Computed values

According to PBEsol, Sr<sub>2</sub>SbAsO<sub>6</sub> (C2/m, monoclinic) has a volume of 13 Å³/atom.
According to PBEsol, In<sub>2</sub>AuZr (P4/mmm, tetragonal) has a volume of 20 Å³/atom.